Computed values

Calculations on a (110) slab of Au5Ca (space group F-43m, cubic) (terminated by 2 Au, with CaAu3 beneath and, on the other side, CaAu3-terminated, with 2 Au beneath) with r2SCAN yield a mean surface energy of 0.85 J/m² and a mean tensile surface stress averaged over directions of 1.0 N/m.
Calculations on the (01-18) surface of CdInAsS (space group R3m) (ending in CdInAsS over CdInAsS) with r2SCAN+rVV10 yield a mean surface energy of 0.62 J/m² and a mean tensile surface stress averaged over directions of 0.5 N/m.
Calculations on a (11-20) slab of SnRhTm (space group P-62m, hexagonal) (terminated by 2 Tm, with Sn beneath and, on the other side, Tm-terminated, with 3 Rh beneath) with r2SCAN yield a mean surface energy of 1.49 J/m² and a mean tensile surface stress averaged over directions of 0.4 N/m.
Calculations on a (0001) slab of RuV3Zr2 (space group P63/mmc, hexagonal) (Zr-terminated, with Ru beneath and, on the other side, terminated by 3 V, with Zr beneath) with r2SCAN yield a mean surface energy of 2.50 J/m² and a mean tensile surface stress averaged over directions of 1.0 N/m.
With r2SCAN, we obtain for a (11-20) slab of GaNiHf (space group P-62m, hexagonal) (terminated by half a plane of Ga, with 2 Ga beneath and, on the other side, terminated by half a plane of Ga, with 2 Hf beneath) a mean surface energy of 2.32 J/m² and a mean tensile surface stress averaged over directions of 1.3 N/m.
Calculations on a (210) slab of Rh5Mg2GeB2 (space group P4/mbm, tetragonal) (Rh2B2-terminated, with Rh beneath and, on the other side, Mg-terminated, with Mg and Rh3Ge beneath) with r2SCAN yield a mean surface energy of 2.08 J/m² and a mean tensile surface stress averaged over directions of 1.0 N/m.
With r2SCAN+rVV10, we obtain for a (101) slab of BeZnTe2 (space group I-42d, tetragonal) (terminated by half a plane of Zn, with Te beneath) a mean surface energy of 0.81 J/m², a filled surface states above valence top of 0.62 eV, an empty surface states below conduction bottom of 0.30 eV and a mean tensile surface stress averaged over directions of 0.1 N/m.
With r2SCAN+rVV10, we obtain for a (011) slab of SnBa3O (space group Imma, orthorhombic) (Ba-terminated, with O beneath and, on the other side, Ba2Sn-terminated, with O beneath) a mean surface energy of 0.84 J/m² and a mean tensile surface stress averaged over directions of 0.5 N/m.
With r2SCAN, we obtain for a (101) slab of Au2O3 (space group Fdd2, orthorhombic) (terminated by half a plane of AuO, with O beneath) a mean surface energy of 1.03 J/m² and a mean tensile surface stress averaged over directions of 0.0 N/m.
With r2SCAN+rVV10, we obtain for a (100) slab of SrXe3F18P2 (space group C2/m, monoclinic) (terminated by 2 F (out of 3 F), with 2 Xe and F beneath and, on the other side, terminated by 3 F, with F, 2 Xe, F, 2 Xe, F (out of 3 F) and F beneath) a mean surface energy of 0.29 J/m², a filled surface states above valence top of 0.30 eV and a mean tensile surface stress averaged over directions of 0.1 N/m.
Calculations on a (20-1) slab of Mo2S3 (space group P21/m, monoclinic) (S-terminated, with half a plane of S and Mo beneath and, on the other side, Mo-terminated, with half a plane of S, S and 2 S beneath) with r2SCAN yield a mean surface energy of 0.60 J/m² and a mean tensile surface stress averaged over directions of 0.2 N/m.
Calculations on the (0001) surface of Zr5FeSb3 (space group P63/mcm) (ending in Zr2Fe over Zr3Sb3 and, on the other side, ending in Zr3Sb3 over Zr2Fe) with r2SCAN yield a mean surface energy of 1.38 J/m² and a mean tensile surface stress averaged over directions of 1.6 N/m.
Calculations on a (001) slab of Pt4Ni3Ta (space group I4/mmm, tetragonal) (Ni-terminated, with Ni beneath and, on the other side, terminated by 2 Pt, with TaNi beneath) with r2SCAN yield a mean surface energy of 2.02 J/m² and a mean tensile surface stress averaged over directions of 0.9 N/m.
Calculations on a (101) slab of NiSrSi3 (space group I4mm, tetragonal) (terminated by half a plane of Sr, with Si and Ni beneath and, on the other side, terminated by half a plane of Sr, with Si and Si beneath) with r2SCAN yield a mean surface energy of 1.08 J/m² and a mean tensile surface stress averaged over directions of 1.8 N/m.
With r2SCAN, we obtain for a (011) slab of BaO3 (space group Aea2, orthorhombic) (terminated by half a plane of O, with 2 O beneath and, on the other side, terminated by half a plane of O, with Ba beneath) a mean surface energy of 0.66 J/m² and a mean tensile surface stress averaged over directions of 0.1 N/m.
Calculations on a (010) slab of Ge7Si25 (space group P1, triclinic) (Ge2Si6-terminated, with GeSi7 beneath and, on the other side, Ge2Si6-terminated, with Ge2Si6 and GeSi7 beneath) with r2SCAN yield a mean surface energy of 1.54 J/m² and a mean tensile surface stress averaged over directions of 0.2 N/m.
Calculations on the (100) surface of Tm2Pt (space group Pnma) (ending in half a plane of Tm over Tm and, on the other side, ending in half a plane of Tm over Tm and Pt) with r2SCAN yield a mean surface energy of 1.34 J/m² and a mean tensile surface stress averaged over directions of 2.1 N/m.
Calculations on a (001) slab of Ga2CoF9 (space group C2/m, monoclinic) (terminated by half a plane of F, with Ga beneath) with r2SCAN+U yield a mean surface energy of 0.76 J/m², a filled surface states above valence top of 0.32 eV, an empty surface states below conduction bottom of 0.31 eV and a mean tensile surface stress averaged over directions of -0.4 N/m.
With r2SCAN, we obtain for a (001) slab of SnScAgS4 (space group Imma, orthorhombic) (Ag-terminated, with 2 S beneath and, on the other side, Sn2S4-terminated, with Ag beneath) a mean surface energy of 0.49 J/m², a filled surface states above valence top of 0.14 eV and a mean tensile surface stress averaged over directions of 0.6 N/m.
With r2SCAN, we obtain for the (101) surface of SrRhGe3 (space group I4mm) (ending in Sr over Ge and Rh and, on the other side, ending in Ge over Ge and Rh) a mean surface energy of 1.04 J/m² and a mean tensile surface stress averaged over directions of 1.3 N/m.
Calculations on a (010) slab of Bi2In5Te (space group Cm, monoclinic) (terminated by In1.5Bi1.5 (out of In2Bi2), with In3Te beneath and, on the other side, terminated by In0.5Bi0.5 (out of In2Bi2), with In3Te beneath) with r2SCAN+rVV10 yield a mean surface energy of 0.51 J/m² and a mean tensile surface stress averaged over directions of -0.1 N/m.
Calculations on a (0001) slab of GaPtTi (space group P63/mmc, hexagonal) (terminated by half a plane of Ti, with PtGa beneath) with r2SCAN yield a mean surface energy of 1.40 J/m² and a mean tensile surface stress averaged over directions of 0.7 N/m.
Calculations on a (001) slab of α-Zr5Si4 (Zr-terminated, with Zr and Si beneath and, on the other side, Zr-terminated, with Si beneath) with r2SCAN yield a mean surface energy of 2.03 J/m² and a mean tensile surface stress averaged over directions of 1.6 N/m.
With r2SCAN, we obtain for the (101) surface of La3IrO7 (space group Cmcm) (ending in O over O and O) a mean surface energy of 0.93 J/m² and a mean tensile surface stress averaged over directions of 0.7 N/m.